Simulation summary

Q: What does CCSD(T) with measured sublimation enthalpies and rev-vdW-DF2's formation energy of the solid give for the reaction NbF₅(g) + 13/2 SiH₃Cl(g) → NbSi₂(s) + 5/4 SiF₄(g) + 13/4 SiH₂Cl₂(g) + 13/2 H₂(g), per NbF₅ consumed?
A: The ΔH(298 K) of reaction is -5.67 eV.

Q: What does ωB97M-V with measured sublimation enthalpies give for the reaction Mo((CH3)3CN)2(N(CH3)2)2(g) + 6 (CH3)3CNH2(g) → Mo(s) + 12 CH3CH2CH3(g) + 5 N2(g) (remark: this method missed its lab check)?
A: The ΔH(298 K) of reaction is -4.87 eV.

Task: estimate the ωB97M-V with measured sublimation enthalpies result for the reaction Ru(EtCp)(dmpd)(g) + 14 (CH3)2NNH2(g) → Ru(s) + 14 CH3NCH2(g) + 14 HCN(g) + 24 H2(g) (dmpd: 2,4-dimethylpentadienyl) (remark: this method missed its lab check).
Answer: ΔH(298 K) of reaction 20.00 eV

Task: estimate the ωB97M(2) with measured sublimation enthalpies and rev-vdW-DF2's formation energy of the solid result for the reaction Ni(EtCp)2(g) + 2 SiH4(g) → NiSi2(s) + 2 EtCpH(g) + 3 H2(g) (EtCpH: 1-ethylcyclopentadiene) (remark: the same calculation in ωB97M-V missed its lab check).
Answer: ΔH(298 K) of reaction -1.22 eV

Q: What does ωB97M-V with measured sublimation enthalpies give for the overall reaction TaF₅ (g) + 5 AlI₃ (g) → Ta (s) + 5 AlFI₂ (g) + 5/2 I2 (g) (remark: this method missed its lab check)?
A: The ΔH(298 K) of reaction is 3.70 eV.

Task: estimate the ωB97M(2) with measured sublimation enthalpies result for the reaction Ir(CH2CHCH2)3(g) + 3/2 H2(g) → Ir(s) + 9/2 C2H4(g) (remark: the same calculation in ωB97M-V missed its lab check).
Answer: ΔH(298 K) of reaction 0.70 eV

Task: estimate the ωB97M-V with measured sublimation enthalpies and rev-vdW-DF2's formation energy of the solid result for the reaction Ti(N(CH3)2)2Cl2(g) + 15/4 [AlH(CH3)2]2(g) → Al3Ti(s) + 2 Al(N(CH3)2)(CH3)2(g) + 2 Al(CH3)2Cl(g) + 1/2 AlH2(CH3)(g) + 13/2 CH4(g) (remark: this method missed its lab check).
Answer: ΔH(298 K) of reaction -2.96 eV

Q: What does ωB97M-V with measured sublimation enthalpies give for the reaction RhH(PF3)4(g) + 9/4 O2(g) → Rh(s) + 4 POF3(g) + 1/2 H2O(g) (remark: this method missed its lab check)?
A: The ΔH(298 K) of reaction is -11.30 eV.

Task: estimate the ωB97M-V with measured sublimation enthalpies and rev-vdW-DF2's formation energy of the solid result for the reaction Sc(acac)3(g) + 6 Al(C2H5)3(g) → Al3Sc(s) + 3 Al(C2H5)2(acac)(g) + 12 C2H4(g) + 6 H2(g) (acac: acetylacetonate) (remark: this method missed its lab check).
Answer: ΔH(298 K) of reaction 7.82 eV

Task: estimate the ωB97M-V with measured sublimation enthalpies and rev-vdW-DF2's formation energy of the solid result for the reaction IrH(PF3)4(g) + SiH3N(CH3)2(g) → IrSi(s) + HN(CH3)2(g) + 4 PF3(g) + 3/2 H2(g) (remark: this method missed its lab check).
Answer: ΔH(298 K) of reaction 1.23 eV

Task: estimate the ωB97M(2) with measured sublimation enthalpies and rev-vdW-DF2's formation energy of the solid result for the reaction Ti(CH3CH(CH3)O)4(g) + 5 AlH3(N(CH3)3)(g) → TiAl(s) + 4 AlH2(CH3CH(CH3)O)(g) + 5 N(CH3)3(g) + 7/2 H2(g) (remark: the same calculation in ωB97M-V missed its lab check).
Answer: ΔH(298 K) of reaction 3.74 eV

Task: estimate the ωB97M-V with measured sublimation enthalpies result for the reaction Co(CH2CHCH2)(CO)3(g) → Co(s) + 1/2 C2H4(g) + C2H2(g) + 3 CO(g) + 1/2 H2(g) (remark: this method missed its lab check).
Answer: ΔH(298 K) of reaction 2.12 eV

Q: What does ωB97M(2) with measured sublimation enthalpies and rev-vdW-DF2's formation energy of the solid give for the reaction Co(iPr-dad)2(g) + 2/3 Si3H8(g) → CoSi2(s) + 8/3 CH3CCH(g) + 2 CH3CN(g) + C2H4(g) + 2 HCN(g) + 22/3 H2(g) (iPr-dad: 1,4-diisopropyl-1,4-diazabutadiene) (remark: the same calculation in ωB97M-V missed its lab check)?
A: The ΔH(298 K) of reaction is 8.39 eV.

Q: What does CCSD(T) with measured sublimation enthalpies and rev-vdW-DF2's formation energy of the solid give for the reaction 3 MoO2Cl2(g) + SiCl4(g) + 11 H2(g) → Mo3Si(s) + 10 HCl(g) + 6 H2O(g)?
A: The ΔH(298 K) of reaction is -0.47 eV.

Q: What does ωB97M(2) with measured sublimation enthalpies and rev-vdW-DF2's formation energy of the solid give for the reaction 2 RuCl4(g) + 7 [Al(CH3)2Cl]2(g) → Ru2Al3(s) + 11 Al(CH3)Cl2(g) + 17 CH3(g) (remark: the same calculation in ωB97M-V missed its lab check)?
A: The ΔH(298 K) of reaction is 22.75 eV.

Q: What does ωB97M(2) with measured sublimation enthalpies and rev-vdW-DF2's formation energy of the solid give for the reaction 2 Co(acac)3(g) + 9 Al(CH3)3(g) → Co2Al9(s) + 1/2 CH3CHCH2(g) + 27/2 C2H4(g) + 12 CO(g) + 33/2 CH4(g) (acac: acetylacetonate) (remark: the same calculation in ωB97M-V missed its lab check)?
A: The ΔH(298 K) of reaction is 8.81 eV.

Task: estimate the CCSD(T) with measured sublimation enthalpies and rev-vdW-DF2's formation energy of the solid result for the reaction Ti(CH3)Cl3(g) + 21/4 SiH3Cl(g) → TiSi2(s) + SiCl3CH3(g) + 3/4 SiHCl3(g) + 3/2 SiCl2(g) + 15/2 H2(g).
Answer: ΔH(298 K) of reaction -0.01 eV

Task: estimate the CCSD(T) with measured sublimation enthalpies and rev-vdW-DF2's formation energy of the solid result for the reaction Ta(CH3)3Cl2(g) + 3/2 Si2H6(g) → TaSi2(s) + SiCl2(g) + 3 H2(g) + 3 CH4(g).
Answer: ΔH(298 K) of reaction -3.23 eV

Q: What does ωB97M-V with measured sublimation enthalpies and rev-vdW-DF2's formation energy of the solid give for the reaction Ru(acac)3(g) + 6 Al(C2H5)3(g) → RuAl6(s) + 3 CH3CHCHC(CH3)O(g) + 27/2 C2H4(g) + 9/2 C2H6(g) + 3 H2O(g) (acac: acetylacetonate) (remark: this method missed its lab check)?
A: The ΔH(298 K) of reaction is 5.05 eV.

Task: estimate the ωB97M-V with measured sublimation enthalpies and rev-vdW-DF2's formation energy of the solid result for the reaction Ni(iPr-dad)2(g) + SiCl4(g) + 2 H2(g) → NiSi(s) + 2 CH3C(CH2)NH2(g) + 2 CH2CNH(g) + 3 C2H4(g) + 4 HCl(g) (iPr-dad: 1,4-diisopropyl-1,4-diazabutadiene) (remark: this method missed its lab check).
Answer: ΔH(298 K) of reaction 7.27 eV

Q: What does ωB97M-V with measured sublimation enthalpies and rev-vdW-DF2's formation energy of the solid give for the reaction MoCl4(g) + 3 SiH4(g) → MoSi2(s) + SiCl4(g) + 6 H2(g) (remark: this method missed its lab check)?
A: The ΔH(298 K) of reaction is -5.51 eV.

Q: What does CCSD(T) with measured sublimation enthalpies and rev-vdW-DF2's formation energy of the solid give for the reaction 1/2 [RhCl3]2(g) + Si2H6(g) → RhSi(s) + SiHCl3(g) + 5/2 H2(g)?
A: The ΔH(298 K) of reaction is -6.94 eV.

Q: What does CCSD(T) with measured sublimation enthalpies and rev-vdW-DF2's formation energy of the solid give for the reaction 31 Ni(CH2CHCH2)Cp(g) + 6 Si2Cl6(g) + 18 H2(g) → Ni31Si12(s) + 31 CpH(g) + 31 CH2CCH2(g) + 36 HCl(g)?
A: The ΔH(298 K) of reaction is 43.53 eV.

Q: What does ωB97M(2) with measured sublimation enthalpies and rev-vdW-DF2's formation energy of the solid give for the reaction Cu(P(CH3)3)Cp(g) + 9/2 [AlH(CH3)2]2(g) → CuAl2(s) + AlCp(g) + 6 Al(CH3)3(g) + P(CH3)3(g) + 9/2 H2(g) (remark: the same calculation in ωB97M-V missed its lab check)?
A: The ΔH(298 K) of reaction is 3.26 eV.

Task: estimate the CCSD(T) with measured sublimation enthalpies and rev-vdW-DF2's formation energy of the solid result for the reaction 2 Ru(dmbd)(CO)3(g) + 6 SiH3Cl(g) → Ru2Si3(s) + 3 SiCl2(g) + 6 C2H2(g) + 6 CO(g) + 13 H2(g) (dmbd: 2,3-dimethylbutadiene).
Answer: ΔH(298 K) of reaction 17.63 eV